{"formula": "BaBrI", "case": "sheet", "xc": "PBE", "remark": "doubtful", "harmonic average of the effective mass of holes over crystal directions [m_0]": 1.398}
{"formula": "LuScTa2O8", "sg": "P2", "xc": "PBE", "harmonic average of the effective mass of holes over crystal directions [m_0]": 2.319}